{"compound": "SrVRuAs2", "space_group": "No. 119", "method": "DFT (r2SCAN)", "log-log slope of magnetic moment versus volume": 2.24, "bulk modulus [GPa]": 76.6}
{"compound": "La9Al3N2", "space_group": "No. 164", "method": "DFT (r2SCAN)", "log-log slope of magnetic moment versus volume": 2.30, "bulk modulus [GPa]": 48.4}
{"compound": "VTeSe", "space_group": "No. 12", "method": "r²SCAN+rVV10", "log-log slope of magnetic moment versus volume": 0.39, "bulk modulus [GPa]": 30.0}
{"compound": "AuCr2Te4", "space_group": "No. 227", "method": "r²SCAN+rVV10", "log-log slope of magnetic moment versus volume": 0.68, "bulk modulus [GPa]": 66.6}
{"compound": "Co4Ni3", "space_group": "No. 176", "method": "DFT (r2SCAN)", "log-log slope of magnetic moment versus volume": 0.46, "bulk modulus [GPa]": 225}
{"compound": "YbBO3", "space_group": "R-3c", "method": "DFT (r2SCAN)", "log-log slope of magnetic moment versus volume": 0.03, "bulk modulus [GPa]": 147}
{"compound": "Mn3O2F6", "space_group": "P-1", "method": "r²SCAN+U", "log-log slope of magnetic moment versus volume": 0.12, "bulk modulus [GPa]": 79.4}
{"compound": "CuP2S6", "space_group": "No. 15", "method": "DFT (r2SCAN)", "log-log slope of magnetic moment versus volume": 6.61, "bulk modulus [GPa]": 30.0}
{"compound": "Sc6Mg5In", "space_group": "No. 65", "method": "DFT (r2SCAN)", "log-log slope of magnetic moment versus volume": 1.66, "bulk modulus [GPa]": 55.1}
{"compound": "TiMnFe", "space_group": "No. 74", "method": "DFT (r2SCAN)", "log-log slope of magnetic moment versus volume": 1.78, "bulk modulus [GPa]": 121}
{"compound": "Mn5Si", "space_group": "No. 12", "method": "DFT (r2SCAN)", "log-log slope of magnetic moment versus volume": 1.23, "bulk modulus [GPa]": 112}